DFT results

Cs2RbRhCl6 (Fm-3m) by r2SCAN+rVV10 shifted to the HSE06 gap -> n(0) 1.76, optical dielectric constant 3.11, refractive index at 589 nm 1.80, Abbe number 29, energy at which direct absorption first reaches 1 per micrometre 4.97 eV, calculated optical absorption onset relative to E_g 1.42 eV
monoclinic F4H8MgN2 (P2_1/c) by r2SCAN+rVV10 shifted to the HSE06 gap -> n(0) 1.43, optical dielectric constant 2.05, refractive index at 589 nm 1.44, optical birefringence (λ → ∞) 0.014, Δn(589 nm) 0.014, Abbe number 110
Rb3PbGe2Cl9 (P-3m1) by r2SCAN+rVV10 shifted to the HSE06 gap -> n(0) 2.16, optical dielectric constant 4.66, refractive index at 589 nm 2.42, optical birefringence (λ → ∞) 0.009, Δn(589 nm) 0.026, energy at which direct absorption first reaches 1 per micrometre 1.67 eV
tetragonal As2Ba2OSr2 (I4/mmm) by r2SCAN+rVV10 shifted to the HSE06 gap -> n(0) 2.67, optical dielectric constant 7.15, refractive index at 589 nm 2.96, optical birefringence (λ → ∞) 0.149, Δn(589 nm) 0.015, energy at which direct absorption first reaches 1 per micrometre 1.21 eV
triclinic Br7Fe2K2 (P-1) by r2SCAN+U+rVV10 shifted to the HSE06 gap -> n(0) 1.81, optical dielectric constant 3.28, refractive index at 589 nm 1.90, optical birefringence (λ → ∞) 0.015, Δn(589 nm) 0.036, energy at which direct absorption first reaches 1 per micrometre 2.74 eV
trigonal CrKMo2O8 (P-3m1) by r2SCAN+U shifted to the HSE06 gap -> n(0) 1.92, optical dielectric constant 3.71, refractive index at 589 nm 1.98, optical birefringence (λ → ∞) 0.004, Δn(589 nm) 0.005, Abbe number 25
rhombohedral Ga4HgP4Se (R3m) by r2SCAN shifted to the HSE06 gap -> n(0) 3.02, optical dielectric constant 9.12, refractive index at 589 nm 3.43, optical birefringence (λ → ∞) 0.123, Δn(589 nm) 0.170, energy at which direct absorption first reaches 1 per micrometre 1.77 eV
rhombohedral lutetium oxybromide (R-3m) by r2SCAN+rVV10 shifted to the HSE06 gap -> n(0) 1.98, optical dielectric constant 3.93, refractive index at 589 nm 2.02, optical birefringence (λ → ∞) 0.000, Δn(589 nm) 0.001, Abbe number 40
monoclinic C7H16N2O4 (P2_1) by r2SCAN+rVV10 shifted to the HSE06 gap -> n(0) 1.59, optical dielectric constant 2.53, refractive index at 589 nm 1.60, optical birefringence (λ → ∞) 0.096, Δn(589 nm) 0.101, Abbe number 59
tetragonal lead(II) oxide by r2SCAN+rVV10 shifted to the HSE06 gap -> n(0) 2.42, optical dielectric constant 5.84, refractive index at 589 nm 2.56, optical birefringence (λ → ∞) 0.092, Δn(589 nm) 0.103, energy at which direct absorption first reaches 1 per micrometre 3.27 eV [experiment: refractive index 2.61 (litharge, average index), size of the birefringence 0.13 (litharge, at 671 nm, ordinary minus extraordinary index, Li light)]
trigonal Cl4I3Nb3S (P3m1) by r2SCAN+rVV10 shifted to the HSE06 gap -> n(0) 2.75, optical dielectric constant 7.58, refractive index at 589 nm 2.79, optical birefringence (λ → ∞) 0.562, Δn(589 nm) 0.047, energy at which direct absorption first reaches 1 per micrometre 1.66 eV
tetragonal AlInSe4Zn (I-4) by r2SCAN+rVV10 shifted to the HSE06 gap -> n(0) 2.49, optical dielectric constant 6.19, refractive index at 589 nm 2.68, optical birefringence (λ → ∞) 0.002, Δn(589 nm) 0.001, energy at which direct absorption first reaches 1 per micrometre 2.50 eV
monoclinic AgIn5Se8 (C2) by r2SCAN+rVV10 shifted to the HSE06 gap -> n(0) 2.68, optical dielectric constant 7.19, refractive index at 589 nm 2.92, optical birefringence (λ → ∞) 0.036, Δn(589 nm) 0.028, energy at which direct absorption first reaches 1 per micrometre 1.24 eV
triclinic C14H16O2 (P-1) by r2SCAN+rVV10 shifted to the HSE06 gap -> n(0) 1.69, optical dielectric constant 2.85, refractive index at 589 nm 1.71, optical birefringence (λ → ∞) 0.122, Δn(589 nm) 0.134, Abbe number 48
Bi6MnTe10 (R-3m) by r2SCAN+rVV10 shifted to the HSE06 gap -> n(0) 4.79, optical dielectric constant 22.9, refractive index at 589 nm 6.56, optical birefringence (λ → ∞) 0.153, Δn(589 nm) 0.340, energy at which direct absorption first reaches 1 per micrometre 1.16 eV
cubic CaCs4F12Mn3 (Im-3m) by r2SCAN+U shifted to the HSE06 gap -> n(0) 1.56, optical dielectric constant 2.43, refractive index at 589 nm 1.57, Abbe number 78, energy at which direct absorption first reaches 1 per micrometre 6.80 eV, calculated optical absorption onset relative to E_g 0.80 eV